DFT results

formula	case	theory	remark	result
In-Zn-O in the amorphous phase (In:Zn at. ratio 1:5)	Zn atom (bonded to 4 O; 3.77 Å from the defect) at an O vacancy with one H 2.2 Å away (charge -1; as H on metal; the missing O was bonded to 4 Zn; the metals nearest to the vacant site are Zn at 1.6 Å, Zn at 1.6 Å, Zn at 1.9 Å, Zn at 2.3 Å and Zn at 3.4 Å)	DFT-r2SCAN	such values missed their lab check; a learned potential made the glass; it may ionize in a larger cell; metals trap two of the electrons, and in HSE06 such forms are almost never as stable as charge +1; the sign means little, as η is near 1	⁶⁷Zn quadrupolar coupling constant C_Q -24.5 MHz; EFG asymmetry parameter η 0.99
amorphous multicomponent oxide with In, Ga and Zn cations in a mole ratio of 1:1:2	Zn atom (bonded to 4 O; 3.79 Å from the defect) at an O vacancy holding one H (charge -1; as H on metal; the missing O was bonded to 1 In, 1 Ga and 1 Zn; nearest metals Ga at 1.7 Å, In at 2.2 Å, Zn at 2.4 Å, Zn at 3.1 Å and Zn at 3.2 Å)	LAK on r2SCAN geometries	such values missed their lab check; a learned potential made the glass; it may ionize in a larger cell; metals trap two of the electrons, and in HSE06 such forms are almost never as stable as charge +1	⁶⁷Zn quadrupolar coupling constant C_Q -9.7 MHz
Ga-Zn-O in the amorphous phase (Ga:Zn at. ratio 1:1)	Zn atom (bonded to 3 O; to 4 O without the defect; 3.92 Å from the defect) at an O vacancy (charge +2; the missing O was bonded to 2 Ga and 1 Zn; nearest metals Zn at 2.1 Å, Ga at 2.1 Å, Ga at 2.5 Å, Ga at 3.1 Å and Ga at 3.7 Å)	DFT-r2SCAN	such values missed their lab check; a learned potential made the glass; includes a lasting rearrangement of the glass	⁶⁷Zn quadrupolar coupling constant C_Q 52.4 MHz; EFG asymmetry parameter η 0.34
amorphous Ga-Zn oxide (Ga:Zn = 1:5)	Zn atom (bonded to 4 O; 2.29 Å from the defect) at interstitial H (charge -1; as a hydroxyl; nearest metals Zn at 2.3 Å, Zn at 2.3 Å, Zn at 2.4 Å, Zn at 2.6 Å and Zn at 2.9 Å)	LAK on r2SCAN geometries	such values missed their lab check; a learned potential made the glass; it may ionize in a larger cell; metals trap two of the electrons, and in HSE06 such forms are almost never as stable as charge +1; includes a lasting rearrangement of the glass	⁶⁷Zn quadrupolar coupling constant C_Q -16.6 MHz
amorphous Ga-Zn oxide (Ga:Zn = 1:2)	Zn atom (bonded to 3 O and 1 H; to 4 O without the defect; 1.73 Å from the defect) at an O vacancy with one H 4.0 Å away (charge -1; as H on metal; the missing O was bonded to 1 Ga and 2 Zn; the metals nearest to the vacant site are Zn at 1.4 Å, Zn at 1.7 Å, Ga at 2.1 Å, Ga at 3.1 Å and Zn at 3.2 Å)	HSE06 on r2SCAN geometries	such values missed their lab check; a learned potential made the glass; metals trap two of the electrons, and in HSE06 such forms are almost never as stable as charge +1	⁶⁷Zn quadrupolar coupling constant C_Q -10.1 MHz
amorphous In-Ga-Zn oxide (In:Ga:Zn = 2:1:1)	Zn atom (bonded to 4 O at 1.90 to 2.07 Å), defect-free, quenched sample 8	DFT-r2SCAN	such values missed their lab check; a learned potential made the glass	⁶⁷Zn quadrupolar coupling constant C_Q 20.7 MHz; EFG asymmetry parameter η 0.35
In-Zn-O in the amorphous phase (In:Zn at. ratio 1:1)	Zn atom (bonded to 4 O; 3.62 Å from the defect) at an O vacancy with one H 2.2 Å away (charge -1; as H on metal; the missing O was bonded to 2 In and 1 Zn; the metals nearest to the vacant site are Zn at 1.7 Å, In at 1.7 Å, In at 1.9 Å, Zn at 3.1 Å and Zn at 3.5 Å)	LAK on r2SCAN geometries	such values missed their lab check; a learned potential made the glass; it may ionize in a larger cell; metals trap two of the electrons, and in HSE06 such forms are almost never as stable as charge +1	⁶⁷Zn quadrupolar coupling constant C_Q 30.0 MHz
amorphous In-Ga-Zn oxide (In:Ga:Zn = 1:3:6)	Zn atom (with a share of the trapped electrons; neighbours O at 1.94, 1.98 and 1.99 Å; nearest metal Zn at 2.39 Å; 3.46 Å from the defect) at interstitial H (charge -1; as a hydroxyl; nearest metals Zn at 2.2 Å, Zn at 2.4 Å, Ga at 2.4 Å, Zn at 2.7 Å and Zn at 2.8 Å)	LAK on r2SCAN geometries	such values missed their lab check; a learned potential made the glass; metals trap two of the electrons, and in HSE06 such forms are almost never as stable as charge +1; includes a lasting rearrangement of the glass; the sign means little, as η is near 1	⁶⁷Zn quadrupolar coupling constant C_Q 8.9 MHz; EFG asymmetry parameter η 0.79
In-Zn-O in the amorphous phase (In:Zn at. ratio 1:3)	Zn atom (neighbours O at 1.88, 1.90 and 1.93 Å; nearest metal Zn at 2.95 Å; 2.45 Å from the defect) at an O vacancy (charge +2; the missing O was bonded to 4 Zn; nearest metals Zn at 1.9 Å, Zn at 2.1 Å, Zn at 2.4 Å, Zn at 2.9 Å and Zn at 2.9 Å)	HSE06 on r2SCAN geometries	such values missed their lab check; a learned potential made the glass	⁶⁷Zn quadrupolar coupling constant C_Q 52.7 MHz; EFG asymmetry parameter η 0.36
In-Zn-O in the amorphous phase (In:Zn at. ratio 2:1)	Zn atom (bonded to 4 O at 1.90 to 2.02 Å) (the lower in coupling of 2 such), undefected host, quenched structure no. 8	HSE06 on r2SCAN geometries	such values missed their lab check; a learned potential made the glass; the sign means little, as η is near 1	⁶⁷Zn quadrupolar coupling constant C_Q -20.7 MHz
amorphous In-Zn oxide (In:Zn = 1:2)	Zn atom (bonded to 4 O; 2.67 Å from the defect) at interstitial H (charge +1; as a hydroxyl; nearest metals Zn at 2.5 Å, Zn at 2.6 Å, Zn at 2.6 Å, Zn at 2.7 Å and Zn at 2.9 Å)	LAK on r2SCAN geometries	such values missed their lab check; a learned potential made the glass	⁶⁷Zn quadrupolar coupling constant C_Q 19.6 MHz
amorphous multicomponent oxide with In, Ga and Zn cations in a mole ratio of 4:2:3	Zn atom (bonded to 3 O; to 4 O without the defect; 3.77 Å from the defect) at an O vacancy with one H 2.7 Å away (charge -1; as H on metal; the missing O was bonded to 1 In, 1 Ga and 1 Zn; the metals nearest to the vacant site are Zn at 1.8 Å, In at 1.8 Å, In at 2.8 Å, In at 2.9 Å and Ga at 3.1 Å)	DFT-r2SCAN	such values missed their lab check; a learned potential made the glass; metals trap two of the electrons, and in HSE06 such forms are almost never as stable as charge +1	⁶⁷Zn quadrupolar coupling constant C_Q 47.4 MHz; EFG asymmetry parameter η 0.69
Ga-Zn-O in the amorphous phase (Ga:Zn at. ratio 2:1)	Zn atom (bonded to 4 O; 3.55 Å from the defect) at interstitial H (charge -1; as a hydroxyl; nearest metals Ga at 2.4 Å, Ga at 2.6 Å, Ga at 2.9 Å, Zn at 3.0 Å and Ga at 3.1 Å)	DFT-r2SCAN	such values missed their lab check; a learned potential made the glass; metals trap two of the electrons	⁶⁷Zn quadrupolar coupling constant C_Q 12.5 MHz; EFG asymmetry parameter η 0.54
amorphous multicomponent oxide with In, Ga and Zn cations in a mole ratio of 5:1:6	Zn atom (bonded to 4 O; 2.53 Å from the defect) at interstitial H (charge -1; as H on metal; nearest metals Zn at 1.7 Å, Zn at 1.9 Å, In at 2.3 Å, Zn at 2.5 Å and Zn at 3.1 Å)	DFT-r2SCAN	such values missed their lab check; a learned potential made the glass; usually not the lowest form at this charge; includes a lasting rearrangement of the glass	⁶⁷Zn quadrupolar coupling constant C_Q -16.5 MHz; EFG asymmetry parameter η 0.42
amorphous multicomponent oxide with In, Ga and Zn cations in a mole ratio of 2:3:1	Zn atom (bonded to 4 O; 3.96 Å from the defect) at an O vacancy (charge 0; the missing O was bonded to 3 In and 1 Ga; nearest metals In at 1.7 Å, In at 2.3 Å, Ga at 2.5 Å, Ga at 2.8 Å and In at 2.8 Å)	HSE06 on r2SCAN geometries	such values missed their lab check; a learned potential made the glass	⁶⁷Zn quadrupolar coupling constant C_Q 22.3 MHz
amorphous form of InGaZnO4	Zn atom (bonded to 4 O; 3.87 Å from the defect) at an O vacancy holding two H (charge 0; as one H on metal and a hydroxyl; the missing O was bonded to 3 In; nearest metals In at 2.0 Å, In at 2.2 Å, In at 2.3 Å, Zn at 3.0 Å and In at 3.2 Å)	DFT-r2SCAN	such values missed their lab check; a learned potential made the glass; includes a lasting rearrangement of the glass	⁶⁷Zn quadrupolar coupling constant C_Q 30.5 MHz; EFG asymmetry parameter η 0.41
amorphous In-Ga-Zn oxide (In:Ga:Zn = 2:1:3)	Zn atom (bonded to 4 O at 1.92 to 2.08 Å), defect-free, quenched sample 4	HSE06 on r2SCAN geometries	such values missed their lab check; a learned potential made the glass	⁶⁷Zn quadrupolar coupling constant C_Q 20.7 MHz
amorphous In-Ga-Zn oxide (In:Ga:Zn = 1:4:1)	Zn atom (bonded to 3 O; to 4 O without the defect; 2.55 Å from the defect) at an O vacancy (charge +2; the missing O was bonded to 1 In, 1 Ga and 1 Zn; nearest metals Ga at 2.4 Å, Zn at 2.6 Å, In at 2.6 Å, Ga at 2.8 Å and Ga at 2.9 Å)	DFT-r2SCAN	such values missed their lab check; a learned potential made the glass	⁶⁷Zn quadrupolar coupling constant C_Q 56.0 MHz; EFG asymmetry parameter η 0.11
amorphous multicomponent oxide with In, Ga and Zn cations in a mole ratio of 2:1:2	Zn atom (neighbours O at 1.89, 2.04 and 2.08 Å; H at 1.64 Å; nearest metal In at 2.79 Å; 1.64 Å from the defect) at interstitial H (charge -1; as H on metal; nearest metals Zn at 1.6 Å, In at 2.1 Å, In at 2.6 Å, In at 3.0 Å and In at 3.4 Å)	LAK on r2SCAN geometries	such values missed their lab check; a learned potential made the glass; usually not the lowest form at this charge	⁶⁷Zn quadrupolar coupling constant C_Q -21.4 MHz; EFG asymmetry parameter η 0.50
amorphous multicomponent oxide with In, Ga and Zn cations in a mole ratio of 3:2:1	Zn atom (bonded to 5 O; 3.45 Å from the defect) at interstitial H (charge -1; as H on metal; nearest metals Ga at 1.7 Å, Ga at 1.9 Å, Ga at 2.8 Å, Ga at 2.9 Å and In at 3.3 Å)	DFT-r2SCAN	such values missed their lab check; a learned potential made the glass; usually not the lowest form at this charge; the sign means little, as η is near 1	⁶⁷Zn quadrupolar coupling constant C_Q -11.4 MHz; EFG asymmetry parameter η 0.97
amorphous multicomponent oxide with In, Ga and Zn cations in a mole ratio of 1:2:1	Zn atom (bonded to 4 O; 3.44 Å from the defect) (the lower in coupling of 2 such) at interstitial H (charge -1; as H on metal; nearest metals Ga at 1.6 Å, In at 2.1 Å, Zn at 2.9 Å, Zn at 3.4 Å and Zn at 3.4 Å)	LAK on r2SCAN geometries	such values missed their lab check; a learned potential made the glass; usually not the lowest form at this charge; includes a lasting rearrangement of the glass	⁶⁷Zn quadrupolar coupling constant C_Q -32.8 MHz
amorphous In-Ga-Zn oxide (In:Ga:Zn = 1:1:4)	Zn atom (bonded to 4 O; 3.41 Å from the defect) at an O vacancy holding one H (charge -1; as H on metal; the missing O was bonded to 2 Ga and 2 Zn; nearest metals Zn at 1.3 Å, Ga at 1.9 Å, Ga at 2.4 Å, Zn at 2.5 Å and Zn at 2.9 Å)	HSE06 on r2SCAN geometries	such values missed their lab check; a learned potential made the glass; metals trap two of the electrons, and in HSE06 such forms are almost never as stable as charge +1	⁶⁷Zn quadrupolar coupling constant C_Q -9.5 MHz
Ga-Zn-O in the amorphous phase (Ga:Zn at. ratio 5:1)	Zn atom (with a share of the trapped electrons; neighbours O at 1.95, 2.05 and 2.06 Å; nearest metal Ga at 2.46 Å; 4.11 Å from the defect) at interstitial H (charge -1; as a hydroxyl; nearest metals Ga at 2.4 Å, Ga at 2.5 Å, Zn at 2.8 Å, Ga at 2.9 Å and Ga at 3.0 Å)	LAK on r2SCAN geometries	such values missed their lab check; a learned potential made the glass; metals trap two of the electrons; includes a lasting rearrangement of the glass; the sign means little, as η is near 1	⁶⁷Zn quadrupolar coupling constant C_Q 19.2 MHz; EFG asymmetry parameter η 0.92